{"compound": "BaRbBO3", "space_group": "C2/m, #12", "method": "DFT-HSE06", "remark": "doubtful: it includes the strain energy of another functional's geometry", "heat of formation [eV atom⁻¹]": -2.47}
{"compound": "AlIn5Sb6", "space_group": "R3, #146", "method": "SevenNet-0 (machine-learned potential)", "heat of formation [eV atom⁻¹]": -0.12}
{"compound": "NbYS4", "space_group": "I4_1/a, #88", "method": "AM05", "remark": "doubtful: it includes the strain energy of another functional's geometry", "heat of formation [eV atom⁻¹]": -1.16}
{"compound": "Sc2H2FBr3", "space_group": "P3m1", "method": "r2SCAN+D3(BJ)", "heat of formation [eV atom⁻¹]": -1.93}
{"compound": "AlAuAgAsS4", "space_group": "P1, #1", "method": "DFT-HSE06", "remark": "doubtful: it relaxed to a cell whose proportions differ from the given one's by over 8%", "heat of formation [eV atom⁻¹]": -0.39}
{"compound": "AgCaO2", "space_group": "C2/m, #12", "method": "DFT (LDA)", "heat of formation [eV atom⁻¹]": -1.88}
{"compound": "KZrSbO5", "space_group": "C2/c", "method": "SevenNet-l3i5 (machine-learned potential)", "heat of formation [eV atom⁻¹]": -2.15}
{"compound": "BiAgSCl2", "space_group": "Cmcm, #63", "method": "DFT-r2SCAN", "heat of formation [eV atom⁻¹]": -0.75}
{"compound": "Pt2MnMg", "space_group": "Pmmm, #47", "method": "DFT (LDA)", "heat of formation [eV atom⁻¹]": -0.47}
{"compound": "ordered LiBa0.5Sr0.5P", "space_group": "P-3m1, #164", "method": "DFT-r2SCAN", "heat of formation [eV atom⁻¹]": -1.13}
{"compound": "ordered NbSi0.75Ge0.25Se", "space_group": "I-42m, #121", "method": "HSE06+D3(BJ)", "remark": "doubtful: it includes the strain energy of another functional's geometry", "heat of formation [eV atom⁻¹]": -0.75}
{"compound": "ordered Hf2In0.5Ga0.5O", "space_group": "P-6m2, #187", "method": "r2SCAN+D3(BJ)", "heat of formation [eV atom⁻¹]": -1.40}
{"compound": "Ru2WTi", "space_group": "Cmcm, #63", "method": "DFT-PBEsol", "heat of formation [eV atom⁻¹]": -0.28}
{"compound": "GaZn3La4", "space_group": "R-3m, #166", "method": "DFT-HSE06", "heat of formation [eV atom⁻¹]": -0.42}
{"compound": "Ag4Hf4ScY3", "space_group": "Cm, #8", "method": "DFT-PBEsol", "heat of formation [eV atom⁻¹]": -0.13}
{"compound": "FrPdO2", "space_group": "Cmcm", "method": "DFT-r2SCAN", "heat of formation [eV atom⁻¹]": -0.90}
{"compound": "Al2NiTi", "space_group": "P4/mmm, #123", "method": "DFT-PBEsol", "heat of formation [eV atom⁻¹]": -0.56}
{"compound": "CaAuSi3", "space_group": "I4mm", "method": "N12", "heat of formation [eV atom⁻¹]": -0.34}
{"compound": "ordered PbSe0.5S0.25Te0.25", "space_group": "Cm, #8", "method": "r2SCAN+rVV10+SOC", "heat of formation [eV atom⁻¹]": -0.52}
{"compound": "BAl3P3As", "space_group": "Pm, #6", "method": "MACE-MPA-0 (machine-learned potential)", "heat of formation [eV atom⁻¹]": -0.32}
{"compound": "Hf2CoP", "space_group": "Amm2", "method": "DFT-HSE06", "remark": "doubtful: it includes the strain energy of another functional's geometry", "heat of formation [eV atom⁻¹]": -0.80}
{"compound": "LiAlTe2", "space_group": "I-42d", "method": "AM05", "heat of formation [eV atom⁻¹]": -0.65}
{"compound": "Ir2PdLi3", "space_group": "Cmmm", "method": "DFT-PBEsol", "heat of formation [eV atom⁻¹]": 0.05}
{"compound": "ZrNb2N3", "space_group": "R32", "method": "SCAN+rVV10", "remark": "doubtful: it includes the strain energy of another functional's geometry", "heat of formation [eV atom⁻¹]": -1.58}